Computed values

At the HSE06 ΔSCF on r²SCAN+rVV10 geometries level, a Ti atom (in Cl2Ti; bonded to 2 Cl, and to 3 O of the surface) of the adsorbed product of the step O-H* + O-TiCl3* → (O)2TiCl2* + HCl (earlier: TiCl4 binds at O-H and loses Cl as HCl) on hydroxyl-terminated α-Al2O3(0001) at a bridging OH coverage of 15.3 nm⁻² (0.73 nm⁻² coverage) (remark: not checked against measurements; the product may have lower forms; less sure, as electrons probably drifted into a level that the hole pulls down; less sure for a transition metal in a compound) shows a ΔEB(Ti 2p3/2) relative to Ti bound to 4 Cl in TiCl4(g) of -3.30 eV.

At the PBEsol ΔSCF on r²SCAN+rVV10 geometries level, a surface Ti atom (bonded to 5 N, and to F of the adsorbate; 0.1 Å above the adsorbate-free surface's top heavy atom) beside reacted hexafluorobutadiene (split into C4F5 (on Ti) and F (on Ti)) on bare TiN(100) surface (0.86 nm⁻² coverage) (remark: its lab check passed, but had no case like this; other products may be lower) shows a Ti 2p3/2 BE shift from the substrate signal of 0.80 eV.

At the RPBE ΔSCF on r²SCAN+rVV10 geometries level, a surface Ti atom (bonded to H and 8 Si; level with the adsorbate-free surface's top heavy atom) beside reacted GeH4 (split into GeH3 (on Si and Ti) and H (on Si and Ti)) on pristine C54 TiSi2(001) (0.64 nm⁻² coverage) (remark: its lab check passed, but had no case like this; the thin slab distorts; the surface is metastable, as it has a lower form; other products may be lower) shows a Ti 2p3/2 BE shift from the substrate signal of 0.50 eV.

At the PBEsol ΔSCF on r²SCAN+rVV10 geometries level, a surface Ti atom (bonded to 6 O; 1.5 Å below the adsorbate-free surface's top heavy atom) beside the adsorbed product of the step O-H* + TiCl4 → O-TiCl3* + HCl on hydroxylated anatase TiO2(001), with 4.7 terminal OH per nm² (coverage 0.78 per nm²) (remark: its lab check passed, but had no case like this; the real surface's full reconstruction is left out; the product may have lower forms; less sure, as electrons probably drifted into a level that the hole pulls down; less sure for a transition metal in a compound) shows a Ti 2p3/2 BE shift from the substrate signal of -0.04 eV.

According to PBEsol ΔSCF on r²SCAN+rVV10 geometries, a Ti atom (in Cl3Ti; bonded to 3 Cl, and to 2 O and Ru of the surface) of reacted TiCl4 (split into Cl3Ti (on O and Ru) and Cl (on Ru)) on Ru(0001)-(2×2) with 0.25 ML of O in hcp sites (0.99 nm⁻² coverage) (remark: not checked against measurements; other products may be lower; less sure for a transition metal in a compound) has a ΔBE(Ti 2p3/2) vs. Ti bonded to 4 Cl in gas-phase TiCl4, after adding the work function Φ of the adsorbate-free surface of -3.85 eV.

According to r²SCAN ΔSCF on r²SCAN+rVV10 geometries, a Ti atom (in Cl2Ti; bonded to 2 Cl, and to 4 Ir of the surface) of the adsorbed product of the step TiCl3* → TiCl2* + Cl* (earlier: TiCl4 dissociates at its bond to Cl) on pristine iridium (111) substrate (0.98 nm⁻² coverage) (remark: not checked against measurements; the product may have lower forms; less sure for a transition metal in a compound) has a ΔBE(Ti 2p3/2) vs. Ti bonded to 4 Cl in gas-phase TiCl4, after adding the work function Φ of the adsorbate-free surface of -4.64 eV, an initial-state Ti 2p3/2 CLS vs Ti bonded to 4 Cl in TiCl4(g), after adding Φ of the adsorbate-free surface of -1.32 eV and a core-hole relaxation component of the titanium 2p3/2 binding energy shift relative to Ti bonded to 4 Cl in an isolated TiCl4 molecule, vacuum-aligned by adding the work function of the adsorbate-free slab of -3.32 eV.

According to PBEsol ΔSCF on r²SCAN+rVV10 geometries, a Ti atom (bonded to 4 N, and to O of the surface) of intact adsorbed Ti(NMe2)4 on amorphous InGaZnO4 with a surface OH density of 6.9 nm⁻² (0.86 nm⁻² coverage) (remark: not checked against measurements; one small patch, and a learned potential made the glass; the surface is metastable, as it has a lower form; less sure for a transition metal in a compound) has a core-level Ti 2p3/2 binding-energy shift (relative to Ti bonded to 4 N in gaseous Ti(NMe2)4) of 0.06 eV.

At the r²SCAN ΔSCF on r²SCAN+rVV10 geometries level, a Ti atom (in C3H11HfO6Ti; bonded to 4 O) of the adsorbed product of the step Hf-O-H* + Ti(OMe)4 → Hf-O-Ti(OMe)3* + MeOH (earlier: HfCl4 binds at O-H and loses Cl as HCl, then H2O replaces the grafted group's Cl with OH, releasing HCl (three times)) on α-cristobalite SiO2(101) with 4.9 single silanols per nm² (coverage 0.61 per nm²) (remark: not checked against measurements; the product may have lower forms; less sure for a transition metal in a compound) shows a core-level Ti 2p3/2 binding-energy shift (relative to Ti bonded to 4 O in gaseous Ti(OMe)4) of 0.72 eV, an initial-state part of the Ti 2p3/2 shift (relative to Ti bonded to 4 O in gaseous Ti(OMe)4) of 1.32 eV and a final-state (screening) part of the Ti 2p3/2 shift (relative to Ti bonded to 4 O in gaseous Ti(OMe)4) of -0.60 eV.